{"compound": "O2SScY", "space_group": "No. 99", "method": "DFT (PBEsol)", "formation energy [eV per atom]": -3.18}
{"compound": "AlAs3Ga4N2", "space_group": "No. 160", "method": "SCAN+rVV10", "remark": "doubtful: it includes the strain energy of another functional's geometry", "formation energy [eV per atom]": -0.26}
{"compound": "NaAgS", "space_group": "Cmme", "method": "PET-MAD-S 1.6+D3(BJ) (machine-learned potential)", "remark": "doubtful: it relaxed to a cell whose proportions differ from the given one's by over 8%", "formation energy [eV per atom]": -0.76}
{"compound": "Al5CoTi", "space_group": "No. 123", "method": "SCAN", "formation energy [eV per atom]": -0.45}
{"compound": "ordered Sr2Zn0.5Cd0.5PAs", "space_group": "No. 6", "method": "DFT (r2SCAN)", "formation energy [eV per atom]": -1.05}
{"compound": "BaCu2Mg", "space_group": "No. 166", "method": "DFT (PBEsol)", "formation energy [eV per atom]": -0.03}
{"compound": "AlCdCuS3", "space_group": "No. 8", "method": "optB88-vdW", "formation energy [eV per atom]": -0.90}
{"compound": "CHf3", "space_group": "No. 71", "method": "MACE-MPA-0 (machine-learned potential)", "formation energy [eV per atom]": -0.46}
{"compound": "Cu4MgNb", "space_group": "No. 216", "method": "DFT (r2SCAN)", "formation energy [eV per atom]": 0.08}
{"compound": "MgHg4STe4", "space_group": "Imm2", "method": "LAK", "remark": "doubtful: it includes the strain energy of another functional's geometry", "formation energy [eV per atom]": -0.25}
{"compound": "ordered Sb2S1.5Se0.5Te", "space_group": "No. 160", "method": "rVV10", "formation energy [eV per atom]": -0.24}
{"compound": "La2AgSi", "space_group": "Fm-3m", "method": "r²SCAN+D3(BJ)", "formation energy [eV per atom]": -0.48}
{"compound": "Hg3PtSn8", "space_group": "No. 221", "method": "DFT (r2SCAN)", "formation energy [eV per atom]": 0.09}
{"compound": "AuInSn2", "space_group": "P4mm", "method": "DFT (PBEsol)", "formation energy [eV per atom]": -0.07}
{"compound": "LaLiO2", "space_group": "P63/mmc", "method": "hybrid DFT (HSE06)", "formation energy [eV per atom]": -2.87}
{"compound": "Zr3As", "space_group": "Pm-3n", "method": "DFT (r2SCAN)", "formation energy [eV per atom]": -0.47}
{"compound": "Ba2MgS3", "space_group": "P-3m1", "method": "SCAN", "remark": "doubtful: it includes the strain energy of another functional's geometry", "formation energy [eV per atom]": -2.06}
{"compound": "HfNi6Ge", "space_group": "P-6m2", "method": "MACE-MPA-0 (machine-learned potential)", "formation energy [eV per atom]": -0.32}
{"compound": "ordered AgPbBr0.5Cl2.5", "space_group": "No. 8", "method": "DFT (r2SCAN)", "formation energy [eV per atom]": -1.02}
{"compound": "AgLiLu", "space_group": "No. 189", "method": "r²SCAN+SOC", "formation energy [eV per atom]": -0.16}
{"compound": "Al3Ba2Sn", "space_group": "No. 25", "method": "rSCAN", "remark": "doubtful: it includes the strain energy of another functional's geometry", "formation energy [eV per atom]": -0.43}
{"compound": "RbCsMgBrCl3", "space_group": "I4mm", "method": "vdW-DF2", "formation energy [eV per atom]": -2.34}
{"compound": "Ir4GeSi", "space_group": "P4/mmm", "method": "DFT-LDA", "formation energy [eV per atom]": -0.14}
{"compound": "MgHgZn2Te4", "space_group": "P3m1", "method": "PET-OMat-S (machine-learned potential)", "formation energy [eV per atom]": -0.48}
{"compound": "TaTi2W3", "space_group": "No. 65", "method": "revTPSS", "remark": "doubtful: it includes the strain energy of another functional's geometry", "formation energy [eV per atom]": 0.05}
{"compound": "Cs3OI", "space_group": "Pm-3m", "method": "SevenNet-0 (machine-learned potential)", "formation energy [eV per atom]": -1.27}
{"compound": "Ta2WMo", "space_group": "Fm-3m", "method": "OFR2", "formation energy [eV per atom]": -0.14}
{"compound": "CaMgO2Rh2", "space_group": "No. 69", "method": "DFT (PBEsol)", "formation energy [eV per atom]": -1.04}
{"compound": "Ca3O7Sc2", "space_group": "No. 139", "method": "optPBE-vdW", "formation energy [eV per atom]": -2.99}
{"compound": "CsH2PtRb", "space_group": "No. 160", "method": "TM", "formation energy [eV per atom]": -0.21}
{"compound": "BiCdF8Sb", "space_group": "No. 8", "method": "DFT-LDA", "remark": "doubtful: it includes the strain energy of another functional's geometry", "formation energy [eV per atom]": -2.47}
{"compound": "HfNbNi", "space_group": "Ima2", "method": "DFT (PBEsol)", "formation energy [eV per atom]": -0.27}